Hf₃W₃Al₂C₄ (P3m1) by DFT (PBEsol) → volume per atom 13.2 Å³ per atom
Ti₂TaC₂N (I4mm) by PET-OMat-S (machine-learned potential) → polycrystalline shear modulus in the Voigt-Reuss-Hill approximation 175.0 GPa, VRH Young's modulus 431.7 GPa, elastic constant C11 500.1 GPa, elastic constant C12 187.3 GPa, elastic constant C13 127.8 GPa, elastic constant C33 540.4 GPa
ScGaAl₂N₄ (P4̄2m), -0.8% equibiaxial strain in (001) by DFT (PBEsol) → volume per atom 11.5 Å³ per atom
Al₆N₅As (Cm) by LAK → computed direct gap E_g,dir 0.670 eV
SnGe (Imm2), under uniaxial strain of +1.2% in the [010] direction by r2SCAN meta-GGA → volume per atom 29.0 Å³ per atom
NaFeAs (P4/nmm), -1% uniaxial strain along [001] by DFT (PBE) (remark: doubtful) → volume per atom 17.6 Å³ per atom
FeMnNi (Fmm2), under uniaxial strain of +2% in the [100] direction by DFT (PBEsol) → density of states within about 0.4 eV of the Fermi energy 1.377 states/eV per atom, highest spin moment of any atom 2.075 Bohr magnetons
K₃BiNb₂O₉ (P4mm), +3.6% equibiaxial strain in (001) by BLYP → density of states within about 0.4 eV of the Fermi energy 0.206 states/eV per atom
YGaPSb (Pmm2) by PET-OMAD-S (machine-learned potential) → volume per atom 28.9 Å³ per atom
MnNiBr₄ (P4/nbm) by DFT (PBEsol) → net spin moment 0.50 μ_B/atom
GeSi₅ (Pmma), under uniaxial strain of -0.8% in the [010] direction by DFT (PBEsol) → harmonic average of the effective mass of holes over crystal directions 0.199 m_0, ΔE vs. the undeformed cell 0.650 meV/atom, axial stress under uniaxial loading (tensile positive) -1.245 GPa
rock-salt ScN (Fm-3m), +3% biaxial strain in the (111) plane by PBE0 (remark: doubtful: the step to a band edge, which was taken from another method's bands, may not hold here) → computed direct gap E_g,dir 2.602 eV; vs measured: unstrained ScN (rock-salt, Fm-3m): smallest direct gap = 2.1 eV
SrNi₂As₂ (I4/mmm) by MACE-MPA-0 (machine-learned potential) → volume per atom 17.9 Å³ per atom
Nb3Ti2N5 (I4/mmm), on the lattice of Hf3Ti2N5 by DFT (PBEsol) → average distance from each atom to its closest neighbor 2.172 angstrom, ⟨d⟩ from the Nb site to its 6 NNs 2.217 angstrom
Sn₂MgO₃ (P4/nmm), -0.75% equibiaxial strain in (001) by rev-vdW-DF2 → lattice strain perpendicular to the (001) planes 0.698 %
ZrTiS₂Se₂ (P3m1) by MACE-MPA-0+D3(BJ) (machine-learned potential) → polycrystalline shear modulus in the Voigt-Reuss-Hill approximation 20.19 GPa, VRH Young's modulus 52.55 GPa, elastic constant C11 129.8 GPa, elastic constant C12 31.10 GPa, elastic constant C13 15.42 GPa, elastic constant C33 53.98 GPa
TaW₃C₂ (P6₃/mmc) by DFT (PBEsol) → heat of formation 0.12 eV atom⁻¹
Ti₂PtNiSi₄ (Pm), +0.8% equibiaxial strain in (001) by DFT (PBE) → volume per atom 15.0 Å³ per atom
InGaAlSb₃ (P3m1) by PET-MAD-S 1.6 (machine-learned potential) → elastic constant C44 21.63 GPa, VRH Poisson's ratio 0.276, hardness (Vickers, empirical estimate) 3.681 GPa, aggregate compressional wave velocity V_P 3.918 km s⁻¹, shear sound speed (polycrystalline) 2.179 km s⁻¹, Debye temperature Θ_D from the average sound velocity 229.8 K
orthorhombic SrCuO₂, -0.5% equibiaxial strain in (001) by DFT (PBE) → density of states within about 0.2 eV of the Fermi energy 0.176 states/eV per atom, ΔE vs. the undeformed cell 0.509 meV/atom
Bi2In2SeTe5, sheet by DFT (PBEsol) (remark: doubtful) → ionization energy 5.17 eV
zinc metastannate (ZnSnO₃) (C2/m) by PBE+D3(BJ) → lattice constant a 15.21 angstrom, lattice parameter b 3.201 angstrom, lattice constant c 5.582 angstrom, ρ 5.673 g/cm3, average distance from each atom to its closest neighbor 1.978 angstrom, β angle of the conventional unit cell 90.41 deg
fluorite-type nickel disilicide, under uniaxial strain of +1.5% in the [001] direction by DFT-LDA → lowest Γ-point phonon frequency excluding acoustic modes (imaginary reported as negative) 311.9 cm⁻¹
TiTaNb2Co4 (Amm2) by DFT (PBEsol) → ρ 10.11 g/cm3, average distance from each atom to its closest neighbor 2.522 angstrom, lattice constant a 4.145 angstrom, lattice parameter b 6.536 angstrom, lattice constant c 7.888 angstrom, average first-shell bond length around the Co site 2.749 angstrom
HfTi₂NbN₄ (P2/m) by DFT (PBEsol) → density of states within about 0.2 eV of the Fermi energy 0.413 states/eV per atom
HfSSe, freestanding sheet, uniaxial Δa/a_0 = +1.6% at fixed transverse dimensions, with a the shortest lattice vector by DFT-LDA → lowest Γ-point phonon frequency excluding acoustic modes (imaginary reported as negative) 51.54 cm⁻¹
Rb₂Mg₂SbBi (P4mm), cell parameters taken from K₂Mg₂SbBi by DFT (PBE) (remark: without LO-TO splitting) → highest-frequency Γ mode without LO–TO splitting 254 cm⁻¹
Mo₂SeTe₃ (P3m1) by GW (G0W0 from PBEsol) → computed bandgap 0.93 eV
Mo3O (P-31c) by DFT (PBEsol) → heat of formation -0.32 eV atom⁻¹
Zr2WMoS8 (Pm), +3% biaxial strain in the (001) plane, other dimensions held by PBE+D3(BJ) → density of states within about 0.4 eV of the Fermi energy 0.579 states/eV per atom, ΔE vs. the undeformed cell 22.06 meV/atom, average in-plane stress (tensile positive) 6.013 GPa
Ti₄Cu₅Ni (P4/mmm) by DFT (PBEsol) (remark: doubtful) → highest spin moment of any atom 0.505 Bohr magnetons
LaPt (Cmcm), cell parameters taken from LaAu by DFT (PBEsol) → computed bandgap 0.00 eV; vs measured: unstrained LaPt (Cmcm): band gap = 0 eV (a metal, no gap)